DFT results

| Crystal | Space group | Theory | Remark | Result |
|---|---|---|---|---|
| LaNiAl11 | C2/m | r²SCAN | - | formation energy per atom -0.23 eV/atom |
| P₃Sc₅ | P6₃/mcm | r²SCAN | - | magnetic moment 0.00 μB per atom |
| K2Na2NbW3O12 | Pmm2 | HSE06 | - | computed band gap 0.00 eV |
| CePd2Si2 | I4/mmm | r²SCAN | - | formation energy per atom -0.94 eV/atom |
| Fr2NpCl6 | Fm-3m | r²SCAN+U | - | average volume per atom 35.4 Å³ per atom |
| CaAlTaO5 | C2/c | r²SCAN | - | main component Vzz of the EFG tensor at Ca 5.75 ×10²¹ V/m²; Ca quadrupolar asymmetry parameter ηQ 0.33; modulus of the calcium nuclear quadrupole coupling e²Qq/h 5.67 MHz; maximum calcium nuclear quadrupole resonance (NQR) frequency 1.20 MHz; main component Vzz of the EFG tensor at Al 0.88 ×10²¹ V/m²; Al quadrupolar asymmetry parameter ηQ 0.78 |
| Ag₄Mg₅Ni | P4/mmm | r²SCAN | - | D(EF) 0.35 per eV per atom |
| Ca5YSe6 | C2/m | r²SCAN+rVV10 | metallic, and in good metals electrons carry most of the heat | B/G ratio 1.47; speed of sound (longitudinal) 5.17 km/s; S-wave velocity VS 3.09 km/s; mean acoustic wave velocity 3.42 km/s; Debye temperature (ΘD) 347 K; minimum lattice contribution to the thermal conductivity 0.73 W m⁻¹ K⁻¹ |
| Hf₂SiZn | P2₁/m | r²SCAN | - | stiffness matrix element C46 23.6 GPa |
| F₅MgMn | P1̄ | r²SCAN+U | - | modulus of rigidity 38.2 GPa; modulus of elasticity 94.9 GPa; Poisson's ratio ν 0.24; crystal density 3.33 g/cc; bulk modulus (K) 58.4 GPa; universal anisotropy index A^U 2.3 |
| InPd₆Pt | C2/m | r²SCAN | - | indium 5p occupation number per atom 1.9; occupied In 5p band center relative to the Fermi level -3.60 eV |
| Ag₂KPS₄ | I4̄2m | r²SCAN | - | mean net atomic charge of K from Bader analysis 0.84 e; mean net atomic charge of Ag from Bader analysis 0.45 e; mean net atomic charge of P from Bader analysis 1.53 e; mean net atomic charge of S from Bader analysis -0.81 e |
| Ag₃GaO₈Pd₃ | C2/m | r²SCAN | - | mean net atomic charge of Ag from Bader analysis 0.58 e; mean net atomic charge of Pd from Bader analysis 1.34 e; mean net atomic charge of Ga from Bader analysis 1.96 e; mean net atomic charge of O from Bader analysis -0.97 e |
| Ag₃AsBr₂F₆ | C2/m | HSE06 | - | computed band gap 2.96 eV |
| Ho2Co2Al | Immm | r²SCAN | - | (ρλ)_max (worst transport axis) 24.5 ×10⁻¹⁶ Ω m² |
| CaCuLaSeTe₂ | Cmcm | r²SCAN+rVV10 | - | Te 5s-band center vs. VBM (occupied states) -10.70 eV; tellurium 5p occupation number per atom 4.8; Te 5p-band center vs. VBM (occupied states) -2.28 eV; selenium 4p occupation number per atom 4.9; Se 4p-band center vs. VBM (occupied states) -3.13 eV |